Calculated properties

PBEsol, harmonic predicts that Li6O2Te in Fd-3m has a lowest zone-centre optic phonon wavenumber calculated with PBEsol (negative when imaginary) of 64 cm-1, a PBEsol maximum zone-center phonon frequency without the nonanalytic term of 673 cm-1, a PBEsol-calculated frequency of the lowest-lying cell-doubling phonon (negative for an unstable mode) of -107 cm-1, a PBEsol frequency of the most unstable phonon mode (negative, or 0 if no mode is unstable) of -107 cm-1 and an upper edge of the PBEsol phonon spectrum of 716 cm-1.
PBEsol, harmonic predicts that Na3KO2 in Pn-3m, no. 224 has a lowest zone-centre optic phonon wavenumber calculated with PBEsol (negative when imaginary) of 30 cm-1, a PBEsol maximum zone-center phonon frequency without the nonanalytic term of 409 cm-1, a PBEsol-calculated frequency of the lowest-lying cell-doubling phonon (negative for an unstable mode) of 27 cm-1, a PBEsol frequency of the most unstable phonon mode (negative, or 0 if no mode is unstable) of 0 cm-1, an upper edge of the PBEsol phonon spectrum of 425 cm-1 and an average phonon frequency (PBEsol) of 196 cm-1.
PBEsol, harmonic gives actinium phosphide (AcP) in Fm-3m, no. 225 a lowest zone-centre optic phonon wavenumber calculated with PBEsol (negative when imaginary) of 139 cm-1, a PBEsol maximum zone-center phonon frequency without the nonanalytic term of 139 cm-1, a PBEsol-calculated frequency of the lowest-lying cell-doubling phonon (negative for an unstable mode) of 67 cm-1, a PBEsol frequency of the most unstable phonon mode (negative, or 0 if no mode is unstable) of 0 cm-1, an upper edge of the PBEsol phonon spectrum of 269 cm-1 and an average phonon frequency (PBEsol) of 144 cm-1.
PBEsol, harmonic predicts that ZnSc3O in Pm-3m, no. 221 has a lowest zone-centre optic phonon wavenumber calculated with PBEsol (negative when imaginary) of 143 cm-1, a PBEsol maximum zone-center phonon frequency without the nonanalytic term of 516 cm-1, a PBEsol-calculated frequency of the lowest-lying cell-doubling phonon (negative for an unstable mode) of 18 cm-1, a PBEsol frequency of the most unstable phonon mode (negative, or 0 if no mode is unstable) of 0 cm-1, an upper edge of the PBEsol phonon spectrum of 516 cm-1 and an average phonon frequency (PBEsol) of 243 cm-1.
PBEsol, harmonic gives ScLuLa2O6 in R3, no. 146 a lowest zone-centre optic phonon wavenumber calculated with PBEsol (negative when imaginary) of 112 cm-1, a PBEsol maximum zone-center phonon frequency without the nonanalytic term of 648 cm-1, a PBEsol-calculated frequency of the lowest-lying cell-doubling phonon (negative for an unstable mode) of 60 cm-1, a PBEsol frequency of the most unstable phonon mode (negative, or 0 if no mode is unstable) of 0 cm-1, an upper edge of the PBEsol phonon spectrum of 648 cm-1 and an average phonon frequency (PBEsol) of 289 cm-1.
PBEsol, harmonic predicts that KSiHS in P2_1/m, no. 11 has a lowest zone-centre optic phonon wavenumber calculated with PBEsol (negative when imaginary) of 45 cm-1, a PBEsol maximum zone-center phonon frequency without the nonanalytic term of 1966 cm-1, a PBEsol-calculated frequency of the lowest-lying cell-doubling phonon (negative for an unstable mode) of 13 cm-1, a PBEsol frequency of the most unstable phonon mode (negative, or 0 if no mode is unstable) of 0 cm-1, an upper edge of the PBEsol phonon spectrum of 1977 cm-1 and an average phonon frequency (PBEsol) of 423 cm-1.